Calculated properties

[MACE-MPA-0 (machine-learned potential)] B3AlP3As (Amm2), at 1.5 GPa: lowest ω_opt(Γ) (< 0 if imaginary) = 96.55 1/cm
[HSE06] Al3PNSb (P3m1): density of states within about 0.4 eV of the Fermi energy = 0.120 states/eV per atom, c11 = 39.81 GPa, c12 = 112.1 GPa, c13 = 64.45 GPa, c33 = 192.3 GPa, c44 = 21.75 GPa
[PBEsol] MgHfGa2 (P4/mmm): atomic volume = 17 Å³ per atom
[MACE-MPA-0 (machine-learned potential)] Zr2Fe (Cmcm) (remark: without LO-TO splitting): highest Γ-point phonon frequency = 204 1/cm
[PET-OMat-S (machine-learned potential)] WSi2C3 (Imm2), +1.5% uniaxial strain along [001]: lowest ω_opt(Γ) (< 0 if imaginary) = 149.2 1/cm
[r²SCAN] Ag2CdGeSe4 (I-4): ρ = 5.617 g/cc, mean NN distance = 2.485 Å, unit-cell parameter a = 6.061 Å, unit-cell edge length c = 11.53 Å, average distance from Ag to its 4 nearest neighbors = 2.658 Å
[r²SCAN] CaCuGe (P4/nmm): formation energy per atom = -0.5 eV atom⁻¹
[r²SCAN] CaGaAlS4 (P4/nbm): lowest ω_opt(Γ) (< 0 if imaginary) = 84.44 1/cm
[PBEsol] ZrRuAl2 (F-43m) (remark: without LO-TO splitting): highest Γ-point phonon frequency = 342 1/cm
[r²SCAN] TaNbRh2Pt2Zn2 (C222): formation energy per atom = -0.7 eV atom⁻¹
[OFR2] WMoSi2C4 (P3m1): density of states within about 0.2 eV of the Fermi energy = 0.390 states/eV per atom
[r²SCAN] KLiO (Cmce), +2.25% shear strain between [100] and [010]: mean NN distance = 2.171 Å, minimum distance from K to its nearest neighbors = 2.794 Å, maximum first-shell bond length around potassium = 3.488 Å